[r²SCAN] Ga7As5Sb2 in P1, neutral Ga on the Sb site (site 1 of 2), 28 atoms per supercell, pure elements as reference (remark: doubtful): ΔEf = 1.4 eV